With HSE06 hybrid DFT, we obtain for a neutral Ag-site vacancy (V$_{Ag}$) in AgCu$_{2}$Al (space group #99) (32-atom cell) a density of states N(E) averaged over approximately E$_{F}$ ± 0.4 eV of 0.228 states/eV per atom.

Calculations on an Ag dopant on a Cu site (Ag$_{Cu}$) in SrCu$_{2}$O$_{3}$ (space group #65) (1 in 12) with r2SCAN+SOC yield a density of states N(E) averaged over approximately E$_{F}$ ± 0.4 eV of 0.303 states/eV per atom.

Calculations on Mn$_{3}$FeZn$_{2}$Al$_{2}$ (space group #69) with r2SCAN-L yield a density of states N(E) averaged over approximately E$_{F}$ ± 0.4 eV of 0.549 states/eV per atom, a spin polarisation of the electronic states near the Fermi level of -33.85 % and a largest single-site spin moment (m$_{max}$) of 2.985 Bohr magnetons.

Calculations on a neutral Co antisite on the Zr site (Co$_{Zr}$) in Hf$_{2}$Zr$_{2}$Co$_{2}$In$_{5}$ (space group #10) (33-atom cell) with HSE12 yield a density of states N(E) averaged over approximately E$_{F}$ ± 0.4 eV of 0.321 states/eV per atom, a spin polarisation of the electronic states near the Fermi level of 20.84 %, a total spin moment m$_{s}$ of the cell of 9.268 Bohr magnetons and a largest single-site spin moment (m$_{max}$) of 2.464 Bohr magnetons.

With DFT-LDA, we obtain for a Se dopant on a P site (Se$_{P}$) in LaTiPO (space group #129) (1 in 8) a density of states N(E) averaged over approximately E$_{F}$ ± 0.4 eV of 0.505 states/eV per atom.

Calculations on Sr2Au5Al5 (space group Pmmm) with v2-sregTM yield a density of states N(E) averaged over approximately E$_{F}$ ± 0.4 eV of 0.377 states/eV per atom.

Calculations on MoPd$_{12}$Au$_{3}$ (space group #123) with DFT (PBEsol) yield a density of states N(E) averaged over approximately E$_{F}$ ± 0.4 eV of 1.091 states/eV per atom.

Calculations on AgCu2 (space group Fd-3m) with r2SCAN meta-GGA yield a density of states N(E) averaged over approximately E$_{F}$ ± 0.4 eV of 0.278 states/eV per atom.

Calculations on a neutral Sc interstitial in Sc3Pd2NiSn3 (space group P-62m) (27-atom cell) with vdW-DF-C09 yield a density of states N(E) averaged over approximately E$_{F}$ ± 0.4 eV of 0.498 states/eV per atom.

Calculations on a neutral La vacancy in LaCo2Zn5 (space group Immm) (32-atom cell) with r2SCAN meta-GGA yield a density of states N(E) averaged over approximately E$_{F}$ ± 0.4 eV of 0.637 states/eV per atom.

Calculations on YFe$_{4}$Si$_{2}$ (space group #136) with HISS yield a density of states N(E) averaged over approximately E$_{F}$ ± 0.4 eV of 0.355 states/eV per atom, a spin polarisation of the electronic states near the Fermi level of -15.44 % and a largest single-site spin moment (m$_{max}$) of 2.889 Bohr magnetons.

With BEEF-vdW, we obtain for Co$_{7}$Ni$_{5}$ (space group #25) a density of states N(E) averaged over approximately E$_{F}$ ± 0.4 eV of 1.139 states/eV per atom, a spin polarisation of the electronic states near the Fermi level of -71.08 % and a largest single-site spin moment (m$_{max}$) of 1.704 Bohr magnetons.